Computed values

PET-OMAD-S (machine-learned potential) run on GaAlY6Se4 (space group C2/m), +0.5% biaxial strain in the (001) plane finished: volume = 24.1 Å³/atom
DFT-PBEsol run on P2OSeS (space group P1), on the lattice of As2OSeS (remark: doubtful: two programs disagree under PBEsol) finished: calculated band gap = 0.95 eV
DFT-PBEsol run on PtAs2 (space group C2/c) (remark: without LO-TO splitting) finished: highest zone-center phonon = 290 cm-1
DFT (r2SCAN) run on GaCdSbTe (space group R3m), +0.75% biaxial strain in the (0001) plane finished: lowest optical phonon at the zone centre (negative if imaginary) = 35.89 cm⁻¹
MS0 run on NaGeO6I (space group P312) finished: electron effective mass = 0.53 m_e
mBEEF run on Mo4WRu3 (space group P4/mmm) finished: density of states within about 0.2 eV of the Fermi level = 1.145 states/eV per atom
DFT (r2SCAN) run on Hg3STe2 (space group C2) finished: electron effective mass = 0.34 m_e
hybrid DFT (HSE06) run on Nb3TiC2Ge2 (space group P3m1) finished: volume = 13.9 Å³/atom
PET-MAD-S 1.6 (machine-learned potential) run on ordered In0.5Al0.5 (space group Pmmn) finished: volume = 22.5 Å³/atom
DFT (r2SCAN) run on Ni3Sn-type InTi3 finished: formation energy = -0.19 eV/atom
DFT (r2SCAN) run on Al9NbTi2 (space group P-3m1) finished: volume = 15.5 Å³/atom
PET-OMAD-S (machine-learned potential) run on Zn2Pt4Mg2B (space group I4/mmm) finished: bulk modulus = 149 GPa
MACE-MPA-0 (machine-learned potential) run on Sc2Y2Se3S (space group Pm) finished: volume = 21.9 Å³/atom
DFT-PBEsol run on Ga2ZnS4 (space group I-42m) finished: formation energy = -0.76 eV/atom
TASK run on InTlCl2F4 (space group C2/m) (remark: doubtful) finished: hole mass (harmonic mean over directions) = 1.401 m_e
DFT (r2SCAN) run on alpha-KHF2 (space group I4/mcm) finished: lowest optical phonon at the zone centre (negative if imaginary) = 99.49 cm⁻¹, mean electronic relative permittivity = 1.877, long-wavelength refractive index (mean over directions) = 1.370, birefringence (extraordinary less ordinary index) = -0.022 [measured: refractive index = 1.327 (at 589 nm, least principal value)]
MACE-MPA-0 (machine-learned potential) run on RuCoCaGe2 (space group I-4m2) finished: bulk modulus = 93 GPa
hybrid DFT (HSE06) run on GeSi5 (space group P3m1), -2.25% biaxial strain in the (0001) plane, other dimensions held finished: calculated smallest direct gap = 2.345 eV
SevenNet-l3i5 (machine-learned potential) run on CdSb2PbO6 (space group R3) finished: volume = 16.8 Å³/atom
r²SCAN+D4 run on ordered Ga0.2Al0.8Sb (space group Imm2) finished: volume = 29.0 Å³/atom
DFT (r2SCAN) run on Co3Fe2Mn (space group P4/mmm), +1.2% biaxial strain in the (110) plane (remark: without LO-TO splitting) finished: highest zone-center phonon = 316 cm-1
revTPSS run on half-Heusler NiYSb, -3.6% biaxial strain in the (001) plane, other dimensions held finished: calculated band gap = 0.20 eV
PBEsol+D3(BJ) run on Al4As3Sb (space group Pmm2), at 4.5 GPa finished: calculated smallest direct gap = 0.693 eV
GFN1-xTB (tight binding) run on PbGe12Si3 (space group P3m1) (remark: without LO-TO splitting) finished: highest zone-center phonon = 311 cm-1
MACE-MPA-0+D3(BJ) (machine-learned potential) run on Ba3P2O2Te6 (space group P-3m1) finished: shear modulus (Hill average) = 5.28 GPa, Young's modulus (Hill average) = 14.94 GPa, elastic constant C11 = 27.98 GPa, elastic constant C12 = 25.35 GPa, elastic constant C13 = 22.76 GPa, elastic constant C33 = 86.25 GPa
DFT-PBEsol run on AlGa5P4Sb2 (space group Pmm2) finished: calculated smallest direct gap = 0.338 eV
hybrid DFT (HSE06) run on Ga2V2Y (space group I4/mmm), at 10 GPa finished: lowest optical phonon at the zone centre (negative if imaginary) = 157.2 cm⁻¹
DFT (r2SCAN) run on Li (space group Im-3m), -1.2% uniaxial strain along [001] finished: density = 0.548 g/cm³, mean distance to the nearest neighbour = 3.013 Å, shortest distance from Li to its first shell of neighbours = 3.013 Å, longest distance from Li to its first shell of neighbours = 3.013 Å, mean transverse strain = 0.659 % [measured: unstrained Li (bcc, Im-3m): density = 0.53 g/cm³ (293 K)]
DFT-PBEsol run on Cu2Rb2SSe (space group Amm2) finished: bulk modulus = 18 GPa
DFT-PBEsol run on Al4Re3MnY2C2 (space group Fmmm) finished: formation energy = -0.29 eV/atom
hybrid DFT (HSE06) run on AlGaZnNi (space group F-43m) finished: density of states within about 0.2 eV of the Fermi level = 0.377 states/eV per atom, mean Fermi velocity = 7.946 10⁵ m/s
MACE-MPA-0 (machine-learned potential) run on 2H delafossite AlAgO2, +2.25% shear strain between [11-20] and [0001] finished: energy relative to the unstrained cell = 0.582 meV/atom, shear stress = 0.719 GPa